Calculated properties

r²SCAN gives rhombohedral Li2ZrTeO6 (R3) a total (electronic + ionic) dielectric constant of 19.7. r²SCAN gives Cd2GeAs4 (Pnma) a total (electronic + ionic) dielectric constant of 18.0. r2SCAN and HSE06 predicts that tetragonal CuZn2F6 (P4_2/mnm) has a total (electronic + ionic) dielectric constant of 7.2. r²SCAN predicts that monoclinic Sr2PdSn2O8 (C2/m) has a total (electronic + ionic) dielectric constant of 9.6. r2SCAN+U and HSE06 gives monoclinic FeAlO(PO4) (P2_1/c) a total (electronic + ionic) dielectric constant of 5.7. r2SCAN+U+rVV10 and HSE06 predicts that tetragonal C10H6CuN4NiS4 (P4_2/mmc) has a total (electronic + ionic) dielectric constant of 4.2. r²SCAN gives Ag2HfS3 (Cmce) a total (electronic + ionic) dielectric constant of 20.9. r2SCAN and r2SCAN+rVV10 gives Sr2Bi2Se5 (P-3m1) a total (electronic + ionic) dielectric constant of 30.7. r²SCAN predicts that orthorhombic Sr2LaNbN4 (Pmn2_1) has a total (electronic + ionic) dielectric constant of 14.3. r2SCAN+rVV10 and HSE06 gives tetragonal Ba2US6 (P4_2/nmc) a total (electronic + ionic) dielectric constant of 16.5. r2SCAN and PBEsol+U gives monoclinic Y2ScCrS6 (P2_1/c) a total (electronic + ionic) dielectric constant of 20.5. r²SCAN predicts that monoclinic Hf(SeO3)2 (P2_1/c) has a total (electronic + ionic) dielectric constant of 12.2.